Simulation summary

bare GaN (10-10) substrate, Cl atom (bonded to Cl) of intact adsorbed Cl2, surface coverage 1.01 nm⁻² by r2SCAN+rVV10 (remark: at best metastable, as a reacted form is lower) → bond length Cl-Cl 2.21 Å, height above the adsorbate-free surface's top heavy atom 3.8 Å